Computed values

formula	space group	case	method	result
AlBP2	Pmn2_1	V_P⁰ defect (4-fold site), 32-atom cell	HISS	calculated HOMO-LUMO gap 0.748 eV; cell spin magnetic moment 1 μB; largest atomic spin magnetic moment 0.316 μB
ordered Sn0.5Ge0.25Si0.25O2	Imm2	Bi_Sn defect (site 2 of 2), 1 in 8	HSE06	calculated HOMO-LUMO gap 0.000 eV